Zn2Ga7Al2 [C2/m] was studied in DFT (r2SCAN), where its electrons per atom (filled shells, Al 3p) equals 2.0 and its band centre from the Fermi level (filled shells, Al 3p) equals -4.59 eV.
Within DFT (r2SCAN), Zr$_2$AgGa [Fm-3m, #225] is found to have an electrons per atom (filled shells, Ga 4p) of 2.6 and a band centre from the Fermi level (filled shells, Ga 4p) of -2.28 eV.
KBe$_2$B$_2$O$_4$(BO$_3$) [Pmn2$_1$, #31] was studied in DFT (r2SCAN), where its electrons per atom (filled shells, K 3p) equals 6.0, its band centre from the valence band top (filled shells, K 3p) equals -11.18 eV, its electrons per atom (filled shells, B 2p) equals 1.1, its band centre from the valence band top (filled shells, B 2p) equals -4.58 eV, its electrons per atom (filled shells, O 2p) equals 5.0 and its band centre from the valence band top (filled shells, O 2p) equals -2.87 eV.
FrZn3F9 [P6/mmm] was studied in DFT (r2SCAN), where its electrons per atom (filled shells, Zn 3d) equals 9.7, its band centre from the Fermi level (filled shells, Zn 3d) equals -4.20 eV, its electrons per atom (filled shells, F 2p) equals 5.7 and its band centre from the Fermi level (filled shells, F 2p) equals -2.06 eV.
ScCuGe$_2$ [Cmcm, #63] was studied in DFT (r2SCAN), where its electrons per atom (filled shells, Sc 3d) equals 1.9, its band centre from the Fermi level (filled shells, Sc 3d) equals -2.20 eV, its electrons per atom (filled shells, Cu 3d) equals 9.7, its band centre from the Fermi level (filled shells, Cu 3d) equals -4.21 eV, its electrons per atom (filled shells, Ge 4s) equals 1.4 and its band centre from the Fermi level (filled shells, Ge 4s) equals -9.27 eV.
Within DFT (r2SCAN), Y6P2NS3 [C2/m] is found to have an electrons per atom (filled shells, S 3p) of 4.7 and a band centre from the Fermi level (filled shells, S 3p) of -5.00 eV.
AgZn$_4$Ga$_4$ [I4/mmm, #139] was studied in DFT (r2SCAN), where its electrons per atom (filled shells, Ag 4d) equals 9.8, its band centre from the Fermi level (filled shells, Ag 4d) equals -5.68 eV, its electrons per atom (filled shells, Zn 3d) equals 10, its band centre from the Fermi level (filled shells, Zn 3d) equals -7.90 eV, its electrons per atom (filled shells, Ga 4s) equals 1.4 and its band centre from the Fermi level (filled shells, Ga 4s) equals -6.01 eV.
Within r2SCAN+rVV10, C₆H₆CoNO₃P [P1̄, no. 2] is found to have an electrons per atom (filled shells, N 2p) of 3.2, a band centre from the valence band top (filled shells, N 2p) of -5.39 eV, an electrons per atom (filled shells, H 1s) of 0.6, a band centre from the valence band top (filled shells, H 1s) of -6.59 eV, an electrons per atom (filled shells, Co 3d) of 7.2 and a band centre from the valence band top (filled shells, Co 3d) of -1.98 eV.